Simulation summary

Formula, Symmetry, Case, Functional, Remark, a_iso(²⁷Al) [MHz], ²⁷Al anisotropic hyperfine constant b (A∥ = a + 2b) [MHz]
alpha-Al2O3, R-3c, "F on O's site next to Mg on Al's site, charge +1, spin 1/2, about C1 symmetry, nucleus: Al with 6 O at 1.85 to 1.95 Å, 1.94 Å from the atom with the most spin", HSE06, "HSE06, which gave the structure, may spread the hole too far; the isotropic part lacks core polarization", -14.8, 0.95
wurtzite AlN, P63mc, "Ca on Al's site next to Li on Al's site, charge 0, spin 1/2, about C1 symmetry, nucleus: Al with 4 N at 1.84 to 1.96 Å, 2.79 Å from the atom with the most spin", r2SCAN on HSE06 geometries, the isotropic part lacks core polarization, -7.34, 1.87
monoclinic Ga2O3, -, "Ca_Ga-Al_Ga complex, charge 0, spin 1/2, on the Ga site with 6 O at a mean 2.00 Å and the Ga site with 6 O at a mean 2.00 Å, about C1 symmetry, nucleus: Al with 6 O at 1.88 to 1.96 Å, part of the defect, 1.96 Å from the atom with the most spin", DD-PBE0 on HSE06 geometries, the isotropic part lacks core polarization, -16.6, 1.23
o-HfO2, "Pca2_1, orthorhombic", "F_O-Al_Hf complex, charge -1, spin 1/2, on the O site with 3 Hf at a mean 2.10 Å, about C1 symmetry, nucleus: Al with 5 O at 1.89 to 2.00 Å and 1 F at 1.94 Å, part of the defect, 3.94 Å from the atom with the most spin", HSE06, this charge is never the stable one; the electron may be partly the host's own; the isotropic part lacks core polarization, -1.20, -0.34
HfZrO4, Pc, "Al on Zr's site next to Si on Hf's site, polar orthorhombic phase, Hf and Zr in alternate (001) planes, charge 0, spin 1/2, about C1 symmetry, nucleus: Al with 6 O at 1.91 to 2.12 Å, part of the defect, 4.34 Å from the atom with the most spin", DD-PBE0 on HSE06 geometries, "a lower, rearranged state exists; the isotropic part lacks core polarization", -0.21, 0.22